According to DD-PBE0 on HSE06 geometries, C on O's site next to Sn on Hf's site in monoclinic HfO2 (P21/c) (charge +1, spin 1/2, on the O site with 3 Hf at a mean 2.08 Å, about C1 symmetry, nucleus: O with 3 Hf at 2.10 to 2.16 Å, 2.72 Å from the atom with the most spin) (remark: this charge is never the stable one) has a ¹⁷O Fermi contact term of -12.1 MHz, an anisotropic part b of the ¹⁷O hyperfine interaction (A∥ = a_iso + 2b) of -5.45 MHz, an e²qQ/h for ¹⁷O of 1.22 MHz and a spin density integrated over the atom's Voronoi cell of 0.036 electrons.